DFT results

We ran HSE06 on r2SCAN geometries on substitutional S on the As site at the Ga-core 30° Shockley partial in GaAs in F-43m (Burgers vector 1/6⟨112⟩, line along ⟨110⟩, glide plane (111), core structure: glide set, with its core atoms paired along the line, one defect per 16.0 Å of line) (remark: the same calculation in r2SCAN missed its lab check in Si; includes the potential of a charged line, which depends on the cell) and found that its defect–dislocation interaction energy at defect charge q = +1, with attraction counted as positive is 0.47 eV.

When interstitial sulfur atom at the 71° 1/2⟨111⟩ dislocation (mixed character) in Mo in Im-3m (Burgers vector 1/2⟨111⟩, line along ⟨111⟩, glide plane (110), one defect per 8.1 Å of line) is calculated with RPBE on PBEsol geometries (remark: the same calculation in r2SCAN missed its lab check in other metals), the Eb to the dislocation, positive if attractive is 4.45 eV.

We ran r2SCAN meta-GGA on Sb on Ge's site at the Lomer edge dislocation in Ge in Fd-3m (Burgers vector 1/2⟨110⟩, line along ⟨110⟩, glide plane (001), core structure: 5/7 ring, one defect per 16.1 Å of line) (remark: this method missed its lab check in Si; the clean dislocation would itself be charged; the crystal between the cell's cores is strongly sheared) and found that its defect–dislocation interaction energy at defect charge q = +1, with attraction counted as positive is 0.41 eV.

When Ti-site Co at an ⟨a⟩ edge dislocation of the prismatic slip system in Ti in P63/mmc (Burgers vector 1/3⟨11-20⟩, line along [0001], glide plane (1-100), one defect per 9.2 Å of line) is calculated with RPBE on PBEsol geometries (remark: the same calculation in r2SCAN missed its lab check in other metals), the Eb to the dislocation, positive if attractive is 1.10 eV.

We ran r2SCAN on PBEsol geometries on Mg on Ir's site at the 1/2⟨110⟩ edge dislocation in Ir in Fm-3m (Burgers vector 1/2⟨110⟩, line along ⟨112⟩, glide plane (111), one defect per 9.4 Å of line) (remark: this method missed its lab check in other metals) and found that its Eb to the dislocation, positive if attractive is 0.81 eV.

When Si-site V impurity at the basal 90° Shockley partial dislocation with C core in SiC in P63mc (4H polytype, Burgers vector 1/3⟨1-100⟩, line along ⟨11-20⟩, glide plane (0001), core structure: glide set, with the double-period reconstruction, one defect per 12.3 Å of line) is calculated with HSE06 on r2SCAN geometries (remark: the same calculation in r2SCAN missed its lab check in Si), the segregation energy to the dislocation with EF at VBM + 0.49 eV, sign chosen so that positive means attraction is 0.56 eV and the segregation energy to the dislocation with EF at VBM + 2.91 eV, sign chosen so that positive means attraction is 0.98 eV.

We ran dielectric-dependent r2SCAN hybrid on r2SCAN geometries on Lomer edge dislocation with an Ru interstitial in Si in Fd-3m (Burgers vector 1/2⟨110⟩, line along ⟨110⟩, glide plane (001), core structure: 5/7 ring, one defect per 15.4 Å of line) (remark: the same calculation in r2SCAN missed its lab check; the crystal between the cell's cores is strongly sheared) and found that its defect–dislocation interaction energy at defect charge q = 0, with attraction counted as positive is 0.37 eV.

We ran RPBE on PBEsol geometries on substitutional Mg on the W site at the 1/2⟨111⟩ edge dislocation in W in Im-3m (Burgers vector 1/2⟨111⟩, line along ⟨112⟩, glide plane (110), one defect per 7.7 Å of line) (remark: the same calculation in r2SCAN missed its lab check) and found that its Eb to the dislocation, positive if attractive is 0.92 eV.

When substitutional Bi (Al site) at the 1/2⟨110⟩ dislocation of 60° character in Al in Fm-3m (Burgers vector 1/2⟨110⟩, line along ⟨110⟩, glide plane (111), one defect per 8.5 Å of line) is calculated with RPBE on PBEsol geometries (remark: the same calculation in r2SCAN missed its lab check), the Eb to the dislocation, positive if attractive is 0.76 eV.

We ran r2SCAN on RPBE geometries on a vacant Co site at the ⟨11-20⟩(0001) basal edge dislocation with b = ⟨a⟩ in Co in P63/mmc (Burgers vector 1/3⟨11-20⟩, line along ⟨1-100⟩, glide plane (0001), one defect per 8.7 Å of line) (remark: this method missed its lab check in other metals; this method wrongly puts fcc cobalt below hcp) and found that its Eb to the dislocation, positive if attractive is 0.56 eV.

When Al on Ga's site at the threading edge (a-type) dislocation in GaN in P63mc (Burgers vector 1/3⟨11-20⟩, line along [0001], glide plane (1-100), core structure: 8 ring, one defect per 10.4 Å of line) is calculated with dielectric-dependent r2SCAN hybrid on r2SCAN geometries (remark: the same calculation in r2SCAN missed its lab check in Si; the clean core has a lower form, which was corrected for; the core shifts or is rebuilt, so it depends on the defects' spacing), the defect–dislocation interaction energy at defect charge q = 0, with attraction counted as positive is 0.23 eV.

We ran GGA-PBEsol on V on Cu's site at the 1/2⟨110⟩ edge dislocation in Cu in Fm-3m (Burgers vector 1/2⟨110⟩, line along ⟨112⟩, glide plane (111), one defect per 8.7 Å of line) (remark: the same calculation in r2SCAN missed its lab check) and found that its Eb to the dislocation, positive if attractive is 0.10 eV.

We ran HSE06 on r2SCAN geometries on Be on In's site at the In core of the 90° Shockley partial in InP in F-43m (Burgers vector 1/6⟨112⟩, line along ⟨110⟩, glide plane (111), core structure: glide set, with the double-period reconstruction, one defect per 16.7 Å of line) (remark: the same calculation in r2SCAN missed its lab check in Si; includes the potential of a charged line, which depends on the cell) and found that its segregation energy to the dislocation with EF at VBM + 0.82 eV, sign chosen so that positive means attraction is 0.90 eV and its segregation energy to the dislocation with EF at VBM + 1.35 eV, sign chosen so that positive means attraction is -0.07 eV.

When interstitial chlorine at the prism-plane ⟨a⟩-type edge dislocation in Ru in P63/mmc (Burgers vector 1/3⟨11-20⟩, line along [0001], glide plane (1-100), one defect per 8.5 Å of line) is calculated with r2SCAN on PBEsol geometries (remark: this method missed its lab check in other metals), the Eb to the dislocation, positive if attractive is 5.43 eV.